{"compound": "In-doped a-Ti0.33Si0.67/Si contact (sample 4, dopant on Si site 2 in plane 2, with 4 Si neighbors)", "method": "r2SCAN (VASP, relaxed)", "segregation energy from the bulk [eV]": -0.688, "shift of the electron barrier [eV]": 0.291, "volume added by the dopant [Å³]": 5.19}